Calculated properties

0.9-µm-thick Ga₂AsP doped at 1.5×10¹⁶ cm⁻³
functional: GGA-PBEsol
formation enthalpy from the binaries: 8.4 meV/atom

UAl₄ (space group Imma), (101)-oriented surface
functional: RPBE
chlorine adsorption energy calculated with the RPBE functional: -1.80 eV
OH adsorption energy (RPBE): -1.41 eV
RPBE adsorption energy of Cl relative to that of OH: -0.39 eV

K₂Ru₃Rh₃P₅ (space group I4̄m2)
functional: r2SCAN+rVV10
ΔEf: -0.75 eV/atom

Si: silicon with 3 Si and 1 H added, in charge state +1, structure b240b1
functional: our DFT code (PBEsol)
E − E_start: 0.35 eV

TiC electrode on a HfO₂/SiO₂ bilayer (2.1 nm/0.7 nm) with an oxygen plane containing 3 carbon and a contact plane containing 3 hafnium and 1 tantalum
functional: our DFT code (PBE)
transistor threshold voltage VTH: 0.346 V
log10 gate leakage: -5.50 A/cm²
channel charge Qch/q: 4.98 10¹²/cm²
effective work function of the gate electrode (Φm,eff): 4.55 eV
work of separation: 8.79 J/m²

RbNa₃Li₂Sb₂ (space group R3̄m), (0001)-oriented surface
functional: r2SCAN+rVV10
surface energy σ: 0.34 J/m²

MoO₂Br₂ (space group Cc)
functional: r2SCAN+D4
volume: 22.7 Å³ per atom

Th₃Pt₄Cu₄ (space group Immm), (011)-oriented surface
functional: r²SCAN
remark: on (011), nearest to Pt and Th
CH₄ dissociated-state energy with the fragments next to each other (r2SCAN meta-GGA): 0.17 eV

NaCuO₂ (space group Cmcm)
functional: HSE
calculated band-gap energy: 2.46 eV

YbTe (space group Fm-3m), (100) surface
functional: r2SCAN+rVV10
surface energy σ: 0.56 J/m²

LaNi₄Ag (space group F4̄3m)
functional: r²SCAN
total magnetic moment per atom: 0.25 Bohr magnetons per atom

La2Co (space group I4/mcm)
functional: r²SCAN
ΔEf: 0.06 eV/atom

gallium-doped silicon with a dopant concentration of 10^18.7 cm⁻³, grown at 750 °C under a hydrogen partial pressure of 10^−1 bar and subsequently annealed at 300 °C
functional: HSE (25% exact exchange in Si, 33% in Ge) defect energies with mass action
remark: an upper limit
log10 of the compensating charge density in e/cm³: 12

Na-doped (10^20.3 cm⁻³) SnSe alloyed with 40% SnS and grown at 400 °C with an anion share of 0.9
functional: VASP (PBEsol with hybrid band edges)
decimal logarithm of the hole number density per cubic centimetre: 20.30
thermal ionisation energy of the acceptor: 0.00154 eV
log10 concentration at the solubility limit (at./cm³): 19.83
dopant chemical potential relative to saturation: 0.173 eV

Sc₂Ir₂Al (space group C2/c)
functional: r²SCAN
volume: 18.0 Å³ per atom

SrHF (space group P4/nmm)
functional: r²SCAN
self-trapped hole level depth: 3.54 eV
self-trapped hole (STH) binding energy: 0.54 eV

ScGa₅(BO₃)₆ (space group C2)
functional: r²SCAN
ΔEf: -2.49 eV/atom

PbLu₃V₄O₁₆ (space group Amm2)
functional: r²SCAN
ΔEf: -2.90 eV/atom

Ru: the Ru(0001) surface with 3 N and 3 H added, and 1 Ru removed, structure 2b33dc
functional: r²SCAN
E − E_start: -0.99 eV

Ni Σ5(100) twist grain boundary co-doped with B and Bi
functional: GGA-PBE
segregation energy E_seg: -1.40 eV per solute
GB embrittlement potency: 0.593 eV per solute
energy of segregation of the least tightly bound solute: -1.07 eV

NC–Si(NH)–O–Si–Cl surface dimer under −1% strain
functional: VASP (PBE, half hole)
shift of the nitrogen 1s core level: -0.70 eV
Si 2p core-level shift of the right atom: 1.65 eV

GdNi₅ (space group P6/mmm)
functional: r²SCAN
largest local moment: 7.09 μB
magnetisation μ0M: 0.76 T
magnitude of the spin polarisation of the Fermi-level density of states: 56 %
magnetic energy difference ΔE = E_other − EFM (lowest-energy other order): -18 meV per magnetic atom
measured: saturation moment per atom = 1.02 μB (CaCu5 type, 1.4 K)

Ni₃Tl₂S₂ (space group R3̄m)
functional: GGA-PBE
total magnetic moment per atom: 0.00 Bohr magnetons per atom

Pt2InSb (space group Pmmn)
functional: r²SCAN
total magnetic moment per atom: 0.00 Bohr magnetons per atom